{"formula": "a proton bound to O at the 180° domain wall on (010) in polar orthorhombic (Pca21) ZrO2", "case": "with the tetragonal pattern reversed and the polar layers in register, which is locally Pbca, charge +1, defect at (0.25, 0.75, 0.25) of the non-polar parent's cell, 3-fold O site, one defect per 54 Å² of wall, wall moving with oxygen crossing the cation plane", "xc": "LDA on r2SCAN+rVV10 geometries", "remark": "not checked against measurements; uncorrected for its images' field, which can attract the wall", "energy barrier for the domain wall to step through the defect in the easier direction [eV]": 0.686, "activation energy of the single wall step that crosses the defect, taken in the harder direction [eV]": 0.724, "overall DW propagation barrier across the defect site (easier direction) [eV]": 0.755, "overall energy barrier for the domain wall to pass the defect, harder direction [eV]": 0.770}
{"formula": "reaction cyclo[C(CH2CH3)CH(O)CHCHCHCH]* → PhEt* + O* on Ru(10-11)", "case": "PhEt: ethylbenzene", "xc": "rev-vdW-DF2", "carbon-oxygen distance in the activated complex (bond being broken) [Å]": 1.83, "abs(ν_imag) at the TS, rigid slab [cm^-1]": 423, "Q_ads^TS (Bader, net) [e]": -0.98, "change in forward activation energy on including zero-point energy [eV]": -0.02}
{"formula": "In–N bond oxidation in InCl₂(H₂O)-NH₂ (InN cluster model) by aqueous Br₂", "case": "3 further explicit waters, etchant at 1 mol/L", "xc": "PBE0-D3(BJ)/SMD//B3LYP-D4", "remark": "this method missed its lab check; includes the metal's uptake of water; the metal may hold too few waters", "G_rel of the reactant complex (RC) at 25 °C, with the infinitely separated reactants set to zero [kJ mol⁻¹]": 14.4, "Gibbs free energy change from the separated reactants to the product complex at 25 °C [kJ mol⁻¹]": -33.9}
{"formula": "unsupported (100) nanosheet comprising 8 cationic layers of t-HfO₂ (P42/nmc)", "case": "indices referred to a 3.6 × 3.6 × 5.2 Å cell, 3 O adsorbed as peroxide per 37 Å² surface cell on each side", "xc": "LDA on r2SCAN+rVV10 geometries", "remark": "not checked against measurements; it may have no barrier to the lower form; only metastable", "E_surf (mean of both faces, relative to the crystal and free O2 at 0 K) [J/m^2]": 1.91, "E_form from bulk monoclinic P21/c and free molecular O₂ at 0 K [meV per cation]": 663.0, "magnitude of the vacuum-level offset between the two faces [eV]": 0.36}